Q: What does DFT-r2SCAN give for ZnCd4S4Se (space group P1) (-1% uniaxial strain along [010])?
A: The theoretical E_gap is 1.54 eV.

Q: What does PBEsol+SOC give for PtV (space group Pm-3m)?
A: The theoretical E_gap is 0.00 eV.

Task: estimate the optB86b-vdW result for AuTi4C2As (space group P-6m2).
Answer: theoretical E_gap 0.00 eV

Task: estimate the DD-RSH-CAM result for C24H12Br6 (space group P-1).
Answer: theoretical E_gap 2.72 eV

Q: What does DFT-HSE06 give for B6P5As (space group Cm)?
A: The theoretical E_gap is 1.87 eV.

Task: estimate the rev-vdW-DF2 result for trigonal Ga2FeS4 (ferromagnetically ordered).
Answer: theoretical E_gap 0.00 eV

Task: estimate the TM result for Pt2FeCr (space group C2/m) (remark: doubtful).
Answer: theoretical E_gap 0.00 eV

Q: What does DFT-PBEsol give for NiAs-type ScTe (space group P63/mmc) (-1% biaxial strain in the (10-10) plane)?
A: The theoretical E_gap is 0.00 eV.

Task: estimate the LAK result for Ti2CoPtSi2 (space group R3m) (on the lattice of Ti2CoNiSi2).
Answer: theoretical E_gap 0.00 eV

Task: estimate the DFT (LDA) result for simple cubic Si (biaxial ε_∥ = +1.5%, (001) plane).
Answer: theoretical E_gap 0.00 eV
In the lab, unstrained Si (adamantine, Fd-3m) shows a band gap of 1.12 eV (300 K).

Q: What does DFT-HSE06 give for CoAlNa2O4 (space group P2/m)?
A: The theoretical E_gap is 4.24 eV.

Task: estimate the HSE06@PBE result for AuLiH2S2 (space group Pm).
Answer: theoretical E_gap 1.67 eV